With DFT-HSE06, we obtain for a N$_{\mathrm{O}}$-Ag$_{\mathrm{Zn}}$ pair in wurtzite zinc monoxide (charge +1, spin 1/2, about Cs symmetry, nucleus: Zn with 3 O at 1.94 to 1.96 Å, 3.09 Å from the atom with the most spin, mean of 2 alike) (remark: this charge is never the stable one; the ground state is unsure) a quadrupole coupling eQVzz/h of ⁶⁷Zn of 29.7 MHz, a field-gradient asymmetry η of 0.21, a net spin on the atom (in its Voronoi cell) of -0.091 electrons, a net s spin on the atom (in its PAW sphere) of -0.014 electrons, a net p spin on the atom (in its PAW sphere) of -0.020 electrons and a net d spin on the atom (in its PAW sphere) of -0.003 electrons.